With r²SCAN, we obtain for a neutral In antisite on the Zn site (In_{Zn}) (site 3 of 3) in InZn12 in C2/m (26-atom cell) an average nearest-neighbor outward relaxation at the defect site of 0.070 angstrom and a greatest distance moved by any host atom of 0.598 angstrom.
With r2SCAN+rVV10, we obtain for a substitutional La impurity at the Sr site (La_{Sr}) (site 1 of 2) in CrSr2N3 in P-1 (1 in 12) a substitution energy E_sub of -0.56 eV.
Calculations on Ge substituting for As in GaAl3P2As2 in Amm2 (1 in 8) with HSE06 yield a calculated widest gap in the density of states around E_F of 1.234 eV and a calculated HOMO-LUMO gap of 0.000 eV.
With r²SCAN, we obtain for a substitutional Pt impurity at the Na site (Pt_{Na}) in BiAg2NaBr6 in R3 (1 in 4) (remark: doubtful) a lattice constant c of 19.76 angstrom and an avg. dopant–NN distance (6 neighbors) of 2.671 angstrom.
Calculations on a substitutional Mn impurity at the Ru site (Mn_{Ru}) in ruthenium monohydride (RuH) in Fm-3m (1 in 16) with GGA-PBEsol yield a DOS within ~0.4 eV of E_F of 0.589 states/eV per atom, a spin polarization near the Fermi level of 3.45 %, a total magnetic moment per cell of 1.75 μ_B and a maximum spin magnetic moment on a single atom of 1.969 μ_B.
With r²SCAN, we obtain for a neutral Pt vacancy in NbRh2Pt in P4/mmm (32-atom cell, from the pure elements) an E_f of 2.95 eV.
Calculations on the (100) facet of Ga2AgRhLa in P4/nmm (8.6 Å film) with r²SCAN yield a DOS within ~0.2 eV of E_F of 0.656 states/eV per atom.
Calculations on a neutral vacant Nb site (Vac_{Nb}) in NiPtNb2 in I4/mmm (36-atom cell) with r²SCAN yield an average nearest-neighbor outward relaxation at the defect site of -0.062 angstrom and a greatest distance moved by any host atom of 0.196 angstrom.
With vdW-DF-cx, we obtain for the (110) facet of Al2CuPtRu2 in P4/mmm (4.3 Å film) (remark: doubtful) a DOS within ~0.2 eV of E_F of 0.803 states/eV per atom.
With LAK, we obtain for BiSbSi3S9 in P6_3 (remark: doubtful: it includes the strain energy of another functional's geometry) a ΔE_f of -0.55 eV per atom.
With GGA-PBEsol, we obtain for a neutral vacant P site (Vac_{P}) (site 2 of 8) in Al7GaP8 in P3m1 (48-atom cell, from the pure elements) an E_f of 3.96 eV.
With r²SCAN, we obtain for the (100) facet of Ba4SbTe2Cl in I4/mmm (3.4 Å film) a specific surface energy of 0.36 J/m^2.
Calculations on the (100) facet of La5PAs4 in Immm (8.6 Å film) with r²SCAN yield an electron affinity χ of 3.07 eV.
Calculations on neutral interstitial B (B_{i}) in Bi3Sn3Cu4Au2 in P3m1 (36-atom cell, from the pure elements) with MS-B86bl (remark: doubtful: it includes the strain energy of another functional's geometry) yield an E_f of 2.32 eV.
Calculations on the (100) facet of Be2CaN2 in I4/mcm (8.3 Å film) with GGA-PBEsol yield a calculated smallest direct gap of 2.026 eV.
With r²SCAN, we obtain for a substitutional Mn impurity at the Ge site (Mn_{Ge}) in beta-molybdenum digermanide (10% Mn) a DOS within ~0.4 eV of E_F of 0.310 states/eV per atom, a spin polarization near the Fermi level of 33.32 %, a total magnetic moment per cell of 3.318 μ_B and a maximum spin magnetic moment on a single atom of 3.893 μ_B.
With WC, we obtain for the (110) surface of MnRhSb in F-43m (8.5 Å film) a net magnetic moment μ of 1.30 Bohr magnetons per atom.
With GGA-PBEsol, we obtain for a substitutional Cr impurity at the Zn site (Cr_{Zn}) in zinc metagermanate ilmenite (1 in 8) a substitution energy E_sub of 0.82 eV.
With r2SCAN+rVV10, we obtain for Al2CoTi in R-3m (remark: doubtful: it includes the strain energy of another functional's geometry) a ΔE_f of -0.15 eV per atom.
In the lab, Mg2GeO4 (spinel, Fd-3m) shows a shear modulus of 110 GPa (single crystal, 298 K). With GGA-PBEsol, we obtain for Mg2GeO4 in P-3m1 a harmonic mean of the directional hole effective masses of 5.397 m_e, a modulus of rigidity (Hill average) of 62.77 GPa, a VRH-averaged elastic modulus E of 158.9 GPa, a c11 of 170.5 GPa, a c12 of 71.90 GPa and a c13 of 60.54 GPa.
Calculations on Sr2LaAl2Ge4 in C2/m with vdW-DF-cx (remark: doubtful: it includes the strain energy of another functional's geometry) yield an energy relative to the composition-weighted average of Sr3Al2Ge4 and La3Al2Ge4 in their C2/m forms of 33.47 meV/atom.
With WC, we obtain for Zn2LaBaSi2 in P-3m1 a DOS within ~0.4 eV of E_F of 0.514 states/eV per atom.
With r²SCAN, we obtain for Rh4TiCa2As3 in P-4m2 a lattice constant a of 4.048 angstrom and a lattice constant c of 10.79 angstrom.
Calculations on the (100) surface of D022 VAl3 in I4/mmm (5.6 Å film) with GGA-PBEsol yield a DOS within ~0.2 eV of E_F of 0.677 states/eV per atom, a spin polarization near the Fermi level of -14.46 % and a maximum spin magnetic moment on a single atom of 0.608 μ_B.
With HSE06, we obtain for O substituting for N in ScInN2 in P-4m2 (1 in 16) a calculated widest gap in the density of states around E_F of 2.052 eV and a calculated HOMO-LUMO gap of 0.000 eV.
With r²SCAN, we obtain for a neutral vacant Co site (Vac_{Co}) in CoLaAs2 in P4/nmm (32-atom cell, from the pure elements) (remark: doubtful) an E_f of 0.31 eV.
Calculations on a nanosheet of SnMgSi2O6 in R3 (1 layer) with r2SCAN-L yield an electron band mass of 1.04 m_e.
With HSE06, we obtain for a neutral S vacancy (next to 2 Mo and 1 V) in V2ReMoS8 in Pmm2 (24-atom cell, from the pure elements) (remark: doubtful: it includes the strain energy of another functional's geometry) an E_f of 2.43 eV.
Calculations on Sn2Cu2La3 in Immm with MACE-MPA-0 (machine-learned potential) yield an average volume per atom of 27.8 A^3/atom.
Calculations on a (001)-oriented film of AgCsCl2 (about 11 Å thick) with HSE06@PBE yield a calculated electronic band gap of 4.30 eV.
Experiment gives ZrTiO4 (Pbcn) a refractive index of 2.2 (film, at 500 nm). Calculations on zirconium titanate (ZrTiO4) in Pmc2_1 with GGA-PBEsol yield an onset energy of strong light absorption (abs. coeff. 10/μm) of 3.356 eV, a reflectivity R(λ = 589 nm) of 17.58 %, a real refractive index (589 nm) of 2.444, a 589 nm extinction coefficient of 0.000 and a real refractive index (193 nm) of 2.348.
With MS-PBEl, we obtain for WFeCo2 in P4/mmm a DOS within ~0.4 eV of E_F of 0.640 states/eV per atom.